When n-butane (C₄H₁₀) (under an applied pressure of 3 GPa) is calculated with rVV10, the mean electron effective mass is 1.80 electron masses.

When BaCaCdP2 (space group Cmc21) (on the lattice of BaCaZnP2) is calculated with GLLB-SC, the mean electron effective mass is 0.38 electron masses.

We ran LAK on O5 Sn2 Te1 (space group P-42₁c) and found that its mean electron effective mass is 2.03 electron masses.

When Cu1 Ga1 O3 S1 Sr2 (space group P4/nmm) is calculated with r²SCAN, the mean electron effective mass is 0.30 electron masses.